Task: estimate the HISS result for a (100) film of AgCu4Al2 (film thickness ~8 Å, plane indexed on the ordered lattice, Rh replacing the outermost Ag atoms).
Answer: electronic density of states near the Fermi level (within about 0.2 eV) 0.299 states/eV per atom

Q: What does r2SCAN give for a silver dopant on an indium site (Ag_In) (site 1 of 3) in tetragonal Y2PdIn8 (space group P4/mmm) (substitution level 1/24)?
A: The cell parameter a is 4.642 Å, the cell parameter along the c axis is 12.01 Å, the mean dopant-site bond length (CN = 12) is 3.231 Å and the ΔV_atom/V_atom is -0.973 %.

Task: estimate the AM05 result for an indium dopant on a cadmium site (In_Cd) in trigonal CsCdBiBr6 (space group P312) (substitution level 1/6).
Answer: net spin magnetization integrated over the cell 1 μB and highest spin moment of any atom 0.393 μB

Q: What does HSE06 give for rhombohedral TiTa2Nb3C3 (space group R3)?
A: The electronic density of states near the Fermi level (within about 0.4 eV) is 0.387 states/eV per atom.